{"formula": "ZrInGa2 intermetallic", "sg": "P4/mmm", "xc": "r2SCAN", "ε″ (interband, 3 eV)": 15, "ε″ (interband, 5 eV)": 13}
{"formula": "Pd2RhTe6 (palladium rhodium telluride)", "sg": "C2/m", "xc": "r²SCAN+rVV10", "4d-projected electron count per Pd site in the occupied bands": 9.2, "EF-referenced center of mass of the occupied Pd 4d partial DOS [eV]": -3.66, "4d-projected electron count per Rh site in the occupied bands": 8.3, "EF-referenced center of mass of the occupied Rh 4d partial DOS [eV]": -3.19, "5s-projected electron count per Te site in the occupied bands": 1.9, "EF-referenced center of mass of the occupied Te 5s partial DOS [eV]": -11.93}
{"formula": "K3NaP2O7", "sg": "C222_1", "xc": "r2SCAN", "ΔHf [eV atom⁻¹]": -2.4}
{"formula": "Zr2Co intermetallic", "sg": "I4/mcm", "xc": "r2SCAN", "perceptual lightness L*": 82, "CIE a*": -2, "yellowness (b*)": 5, "chroma C*": 5}
{"formula": "LaCoIn intermetallic", "sg": "C2/m", "xc": "r2SCAN", "antiferromagnetic-to-paramagnetic transition temperature [K]": 77, "TMF [K]": 207, "Curie-Weiss temperature θCW [K]": 159, "spin wave (SW) bandwidth WSW [meV]": 434, "largest spin-wave velocity [km/s]": 17, "slowest magnon speed [km/s]": 13}
{"formula": "Eu2NiH6 (europium nickel hydride)", "sg": "I4/mmm", "xc": "r2SCAN", "average Eu Bader charge [e]": 1.50, "average Ni Bader charge [e]": 0.14, "average H Bader charge [e]": -0.53}
{"formula": "Au4InSn2Bi intermetallic", "sg": "I4/mmm", "xc": "r2SCAN", "remark": "metallic, and in good metals electrons carry most of the heat", "bulk modulus divided by modulus of rigidity": 6.92, "vl [km/s]": 2.82, "transverse acoustic velocity [km/s]": 0.98, "mean acoustic wave velocity [km/s]": 1.12, "Debye temperature (ΘD) [K]": 116, "κph,min [W/m·K]": 0.32}
{"formula": "NpP2O6F2", "sg": "C2/m", "xc": "r²SCAN+rVV10", "Np-projected spin moment magnitude from a calculation with spin-orbit coupling [Bohr magnetons]": 2.47}
{"formula": "TaNb6Bi intermetallic", "sg": "Pm-3", "xc": "r2SCAN", "EFG tensor eigenvalue Vzz for Ta [×10²¹ V/m²]": 0.00, "EFG tensor eigenvalue Vzz for Nb [×10²¹ V/m²]": -11.9, "electric field gradient asymmetry η at the niobium nucleus": 0.29, "abs(CQ) for Nb [MHz]": 92.0, "highest nuclear quadrupole resonance frequency of niobium [MHz]": 15.2, "EFG tensor eigenvalue Vzz for Bi [×10²¹ V/m²]": 0.00}
{"formula": "YFe4In intermetallic", "sg": "F-43m", "xc": "r2SCAN", "Y-4d N(EF) per eV per Y atom": 0.29, "Fe-3d N(EF) per eV per Fe atom": 0.42, "In-5s N(EF) per eV per In atom": 0.013, "In-5p N(EF) per eV per In atom": 0.40}
{"formula": "Sc3Co2 intermetallic", "sg": "P-3m1", "xc": "r2SCAN", "highest spin moment in any atom-centred sphere [Bohr magnetons]": 0.80}
{"formula": "Sr8Ga7", "sg": "P213", "xc": "r2SCAN", "theoretical band gap Eg [eV]": 0.0}
{"formula": "Y6PtSn2 intermetallic", "sg": "P-62m", "xc": "r2SCAN", "magnetization M [μB per atom]": 0.3}
{"formula": "Ni2InSe2S", "sg": "Cc", "xc": "r2SCAN", "11 component of the elastic stiffness tensor in Voigt notation [GPa]": 94.2, "12 component of the elastic stiffness tensor in Voigt notation [GPa]": 42.7, "13 component of the elastic stiffness tensor in Voigt notation [GPa]": 50.4, "22 component of the elastic stiffness tensor in Voigt notation [GPa]": 95.3, "23 component of the elastic stiffness tensor in Voigt notation [GPa]": 40.3, "33 component of the elastic stiffness tensor in Voigt notation [GPa]": 106}
{"formula": "NiPd2Pt intermetallic", "sg": "P4mm", "xc": "r2SCAN", "Ni local moment [Bohr magnetons]": 1.11, "Pt local moment [Bohr magnetons]": 0.39}
{"formula": "Mg30ZnVO32 (magnesium zinc vanadium oxide)", "sg": "P4/mmm", "xc": "r²SCAN+U", "ΔE to next VB (same spin) [eV]": 0.00, "energy distance to the opposite-spin VBM [eV]": 2.86}
{"formula": "AgIrS2", "sg": "R-3m", "xc": "r2SCAN", "hole effective mass in the ab plane [m_e]": 1.0, "hole eff. mass (c direction) [m_e]": 0.53}
{"formula": "CoIr6Pt intermetallic", "sg": "C2/m", "xc": "r2SCAN", "44 component of the elastic stiffness tensor in Voigt notation [GPa]": 222, "55 component of the elastic stiffness tensor in Voigt notation [GPa]": 175, "66 component of the elastic stiffness tensor in Voigt notation [GPa]": 222, "15 component of the elastic stiffness tensor in Voigt notation [GPa]": -38.8, "25 component of the elastic stiffness tensor in Voigt notation [GPa]": 4.7, "35 component of the elastic stiffness tensor in Voigt notation [GPa]": 39.0}
{"formula": "Hf4AuZn3 intermetallic", "sg": "Pmm2", "xc": "r2SCAN", "shortest Zn–Zn distance [Å]": 2.55, "first-neighbor distance r(Au–Zn) [Å]": 2.61, "first-neighbor distance r(Hf–Zn) [Å]": 2.82}
{"formula": "Ti2NiZn intermetallic", "sg": "P4/mmm", "xc": "r2SCAN", "cell volume per atom [Å³ per atom]": 14}
{"formula": "Tb3Ni13B2 (terbium nickel boride)", "sg": "P6/mmm", "xc": "r2SCAN", "EFG tensor eigenvalue Vzz for B [×10²¹ V/m²]": -0.61, "electric field gradient asymmetry η at the boron nucleus": 0.00, "abs(CQ) for B [MHz]": 0.599, "highest nuclear quadrupole resonance frequency of boron [MHz]": 0.299}
{"formula": "Sr2PdGe2 (strontium palladium germanide)", "sg": "C2/m", "xc": "r2SCAN", "bulk elastic modulus [GPa]": 50}
{"formula": "Mg8AgAu2 intermetallic", "sg": "Immm", "xc": "r2SCAN", "shear modulus G [GPa]": 17.5, "modulus of elasticity [GPa]": 47.9, "Poisson's ratio (μ)": 0.37, "volumetric mass density [g/cm3]": 5.36, "bulk modulus (K) [GPa]": 60.0, "universal anisotropy index (5G_V/GR + KV/KR − 6)": 31}
{"formula": "CaGa2O(BO3)2", "sg": "R32", "xc": "r2SCAN", "electron density-of-states effective mass [m_e]": 0.56, "effective conduction band density of states (300 K) [cm⁻³]": 1.1e+19, "E_CB2 − E_CB1 [eV]": 2.54, "effective hole mass [m_e]": 23, "effective hole mass for density of states calculations [m_e]": 27, "valence band effective density of states Nv at 300 K [cm⁻³]": 3.5e+21}
{"formula": "CaYAuTe3", "sg": "C2/m", "xc": "r²SCAN+rVV10", "EF-referenced center of mass of the occupied Te 5p partial DOS [eV]": -2.91}
{"formula": "Ca3Bi2", "sg": "P-3m1", "xc": "r²SCAN+rVV10", "Bader volume averaged over Ca sites [Å^3]": 16.9, "Bader volume averaged over Bi sites [Å^3]": 62.1}
{"formula": "gordonite (MgAl2(PO4)2(OH)2·8H2O)", "xc": "r2SCAN", "E_hull [meV/atom]": 0.0, "cohesive energy Ec [eV atom⁻¹]": 4.35, "volumetric mass density [g/cm3]": 2.25, "observed": "density 2.23 g/cm³ (gordonite)"}
{"formula": "LaScS2 (lanthanum scandium sulfide)", "sg": "R3m", "xc": "r2SCAN", "σ_abs/V for a small spherical nanoparticle in water at λ = 400–700 nm [μm²/μm³]": 33, "σ_abs/V for a small spherical nanoparticle in water at λ = 700–1350 nm [μm²/μm³]": 8.2}
{"formula": "InCr3Se3", "sg": "P63/m", "xc": "HSE06", "theoretical band gap Eg [eV]": 1.4}
{"formula": "Y3Pd12Sb (yttrium palladium antimonide)", "sg": "P4/mmm", "xc": "r2SCAN", "σ_abs/V for a small spherical nanoparticle in water at λ = 400–700 nm [μm²/μm³]": 11, "σ_abs/V for a small spherical nanoparticle in water at λ = 700–1350 nm [μm²/μm³]": 5.3}
{"formula": "Ti2NbGa2 intermetallic", "sg": "P4/mbm", "xc": "r2SCAN", "average Ti Bader charge [e]": 1.20, "average Nb Bader charge [e]": 0.19, "average Ga Bader charge [e]": -1.29}
{"formula": "CoRu2Ga3 intermetallic", "sg": "P4/mmm", "xc": "r2SCAN", "wavelength at the reflectance minimum [nm]": 520, "R_min at the reflectivity dip [%]": 39}